When tetragonal Cu2SiSe4 (#121) ((110) biaxial strain, ε = +2.4%) is calculated with r²SCAN, the mean atomic volume is 23 A^3/atom.
We ran GGA-PBEsol on orthorhombic HgAuS (#63) and found that its E_form is 0.1 eV atom⁻¹.